DFT results

We ran r²SCAN on ScCuO [P-1] and found that its formation energy per atom is -2.1 eV per atom.
We ran r²SCAN on Li4Si3(BF4)4F12 [R3] and found that its formation energy per atom is -3.2 eV per atom.
We ran HSE06 on NbV7O8 [Cmm2] and found that its formation energy per atom is -2.3 eV per atom.
We ran r²SCAN on Zr3ScN5 [P6_3/mmc] and found that its formation energy per atom is -1.6 eV per atom.
Measurements on WO2 (P21/c) find a formation enthalpy of -590 kJ/mol (monoclinic). When monoclinic WO2 [P2_1/c] is calculated with r2SCAN+rVV10, the formation energy per atom is -2.1 eV per atom.
When Be5B12 [R3m] is calculated with SCAN, the formation energy per atom is 0.1 eV per atom.
We ran r²SCAN on AlSbF8 [C2/c] and found that its formation energy per atom is -3.0 eV per atom.
When La12Ti12As25 [P3] (no spin) is calculated with r2SCAN+rVV10, the formation energy per atom is -1.3 eV per atom.
We ran r2SCAN+rVV10 on SiB2P4 [I-4] and found that its formation energy per atom is -0.2 eV per atom.
We ran r²SCAN on Pt5Sr3Ba [Cmcm] and found that its formation energy per atom is -0.8 eV per atom.
We ran r2SCAN+rVV10 on MnNiS2 [P3m1] and found that its formation energy per atom is -0.7 eV per atom.
When Mg19SbC2ON7S2 [P6_3/mmc] is calculated with r²SCAN, the formation energy per atom is -0.9 eV per atom.